## ZrPtAl in P-62m
LDA (VWN) results
remark: doubtful: the cells may differ in a second way, such as a distortion that only some of them made, so their differences needn't come from the stated change
density of electronic states g(E) within roughly 0.4 eV on either side of the Fermi level: 0.635 states/eV per atom